DFT results

PBEsol predicts that Mg1 O3 Sb1 (R-3, No. 148) has a heat of formation of -1.86 eV/atom.
r2SCAN gives Pt2Si3 (P63/mmc) a heat of formation of -0.54 eV/atom.
CHGNet 0.3.0+D3(BJ) (machine-learned potential) gives fluorine (P63/m, No. 176) (at a pressure of 4 GPa) (remark: doubtful: it relaxed to a cell whose proportions differ from the given one's by over 8%) a mean atomic volume of 11.1 Å³/atom.
PBEsol predicts that Al4 Ru1 Ti1 (Cmmm, No. 65) has a D(E) averaged from about 0.2 eV below to about 0.2 eV above E_F of 0.422 states/eV per atom, a shear modulus (VRH average) of 59.54 GPa, an E_VRH of 151.0 GPa, a ν (Hill average) of 0.268, a polycrystalline longitudinal elastic wave velocity v_l of 6.910 km/s and a speed of sound (shear waves, polycrystal) of 3.889 km/s.
r²SCAN+D4 predicts that Be1 Na2 Se4 Si1 (I-4, No. 82) has an effective mass of electrons of 0.27 m_e.
HSE06 predicts that barium zincate (Cmcm, No. 63) has a heat of formation of -2.09 eV/atom.
SevenNet-0 (machine-learned potential) predicts that N1 Ta1 Ti3 (Pm-3m, No. 221) has a heat of formation of -0.66 eV/atom.
PBEsol+DMFT gives C2 Ge1 Sn1 V2 (P3m1, No. 156) (lattice fixed to that of GeSi2C2Sn) a calculated E_g of 0.00 eV.